Q: What does GGA-PBEsol give for AsGaSr [P3m1]?
A: The C33 is 53.72 GPa, the C44 is 37.28 GPa, the isotropic Poisson ratio (VRH) is 0.276, the polycrystalline longitudinal elastic wave velocity v_l is 3.897 km/s, the shear sound speed (polycrystalline) is 2.169 km/s and the Debye temperature from elastic constants is 245.1 K.